Compound & Symmetry & Case & Functional & Mean distance to the nearest neighbour [Å] & Mean distance from the Sc site to its 3 nearest neighbours [Å] \\
\hline
rhombohedral NaSc2FeO6 & R-3 & in the NaLa2FeO6 lattice & r²SCAN & 1.977 & 2.120 \\